Calculated properties

| Formula | Case | Method | Remark | Result |
|---|---|---|---|---|
| W interface diffusion at the Ru(0001) ∥ TiN(111) CSL interface (Ti termination) | 16:13 heterointerface supercell, azimuthal angle 13.9°, misfit strain of 0.3% and 0.3% accommodated in TiN | RPBE | the same calculation in r2SCAN missed its lab check; an idealized interface | W_Ru–V_Ru pair migration barrier along [2$\bar{1}$$\bar{1}$0] 2.53 eV; W_Ru–V_Ru pair migration barrier along [01$\bar{1}$0] 2.53 eV |
| W diffusing along the (10$\bar{1}$3)[1$\bar{2}$10] STGB of hcp Ru | - | GGA-PBEsol | the same calculation in r2SCAN missed its lab check | W_Ru–V_Ru pair migration barrier along [1$\bar{2}$10] 1.34 eV; W_Ru–V_Ru pair migration barrier along [30$\bar{3}$$\bar{2}$] 3.09 eV |